MoO2Cl2 adsorbed on a full inhibitor layer of butylphosphonic acid (bound by BuPO3H2 → PC4H10O3* + ½ H2; 5.7 per nm²) on clean Ru(0001) surface (in-plane cell area 1.57 nm², pressure of the gas 10 Pa) was studied in transition-state theory on rev-vdW-DF2//r2SCAN+rVV10 (remark: not checked against measurements; the adsorbed precursor is ionized, so this holds only at about one per cell; the reference layer relaxed to a lower form; with estimated vibrations), where its log₁₀ of the equilibrium fractional surface coverage of the undissociated molecule at 400 °C, reactions excluded equals -7.0.
Ethanethiol adsorbed on amorphous Si3N4 with 4.3 NH2 and 4.3 NH per nm² (1.16 nm² cell, gas at 10 Pa) was studied in transition-state theory on HSE06-D3(BJ)//r2SCAN+rVV10 (remark: not checked against measurements; one patch of a glass that a learned potential made; the slab has a lower form), where its log₁₀ of the equilibrium fractional surface coverage of the undissociated molecule at 250 °C, reactions excluded equals -5.7.
Tricarbonyl(trimethylenemethane)ruthenium adsorbed on a full inhibitor layer of bis(dimethylamino)dimethylsilane (bound by SiMe2(NMe2)2 → SiC4H12N* + C2H6N*; 1.1 per nm²), less one molecule per cell, on bare TiN(100) slab (in-plane cell area 1.78 nm², pressure of the gas 10 Pa) was studied in transition-state theory on optB88-vdW//r2SCAN+rVV10 (remark: not checked against measurements; its electronic state is in doubt; the adsorbed precursor has a lower state, perhaps behind a barrier; with estimated vibrations), where its log₁₀ of the equilibrium fractional surface coverage of the undissociated molecule at 250 °C, reactions excluded equals -6.2.
Within transition-state theory on rev-vdW-DF2//r2SCAN+rVV10, H2O adsorbed on a full inhibitor layer of methanesulfonic acid (bound by MeSO3H → CH3SO3* + ½ H2; 6.1 per nm²) on clean W(110) surface (in-plane cell area 1.48 nm², pressure of the gas 10 Pa) (remark: r2SCAN+rVV10 missed its lab check on layers' densities and losses; includes a rearrangement of the surface) is found to have a log₁₀ of the equilibrium fractional surface coverage of the undissociated molecule at 250 °C, reactions excluded of -0.1.
Within transition-state theory on HSE06-D3(BJ)//r2SCAN+rVV10, MoO2Cl2 adsorbed on a full inhibitor layer of butylphosphonic acid (bound by BuPO3H2 + OH* → PC4H10O3* + H2O; 3.4 per nm²) on amorphous SiO2 with 4.1 OH per nm² (1.45 nm² cell, gas at 10 Pa) (remark: not checked against measurements; one patch of a glass that a learned potential made; the slab has a lower form; with estimated vibrations) is found to have a log₁₀ of the equilibrium fractional surface coverage of the undissociated molecule at 400 °C, reactions excluded of -7.4.
HfCl4 adsorbed on a full inhibitor layer of HCOOH (bound by HCOOH + OH* → CHO2* + H2O; 6.7 per nm²), less one molecule per cell, on a-HfO2 slab with 6.7 surface OH per nm² (in-plane cell area 1.19 nm², pressure of the gas 10 Pa) was studied in transition-state theory on rev-vdW-DF2//r2SCAN+rVV10 (remark: not checked against measurements; one patch of a glass that a learned potential made; with estimated vibrations), where its log₁₀ of the equilibrium fractional surface coverage of the undissociated molecule at 250 °C, reactions excluded equals -3.8.
Within transition-state theory on ωB97M-V//r2SCAN+rVV10, trimethylaluminium adsorbed on a full inhibitor layer of bis(dimethylamino)dimethylsilane (bound by SiMe2(NMe2)2 + H* → SiC4H12N* + C2H7N; 1.8 per nm²) on a-Al2O3 slab with 7.2 surface OH per nm² (in-plane cell area 1.11 nm², pressure of the gas 10 Pa) (remark: not checked against measurements; one patch of a glass that a learned potential made; the slab has a lower form; with estimated vibrations) is found to have a log₁₀ of the equilibrium fractional surface coverage of the undissociated molecule at 250 °C, reactions excluded of -0.1.
Within transition-state theory on optB88-vdW//r2SCAN+rVV10, MoCl5 adsorbed on a full inhibitor layer of 1,2,4-triazole (bound by triazole → C2H3N3*; 2.6 per nm²), less one molecule per cell, on clean Mo(110) surface (in-plane cell area 1.54 nm², pressure of the gas 10 Pa) (remark: not checked against measurements; with estimated vibrations) is found to have a log₁₀ of the equilibrium fractional surface coverage of the undissociated molecule at 400 °C, reactions excluded of 0.0.